Calculated properties

Within DFT-LDA, intermetallic NbRuCo (space group P6<sub>3</sub>/mmc) is found to have a mean density of states in a window of roughly ±0.2 eV centred on E<sub>F</sub> of 0.748 states/eV per atom.
Within r2SCAN+rVV10, PbSn5Se6 (space group C2/m) (remark: doubtful: it includes the strain energy of another functional's geometry) is found to have a ΔE<sub>f</sub> of -0.48 eV/atom.